DFT results

Al11O15N (P1); r²SCAN+rVV10; shear modulus: 128 GPa; Young's modulus (Y): 323 GPa
Ag2Al2TeS3 (C2); r²SCAN+rVV10; shear modulus: 17 GPa; Young's modulus (Y): 47 GPa
RuIr2 (P-3m1); r2SCAN; shear modulus: 242 GPa; Young's modulus (Y): 595 GPa
CuGePTe (R3m); r²SCAN+rVV10; shear modulus: 18 GPa; Young's modulus (Y): 50 GPa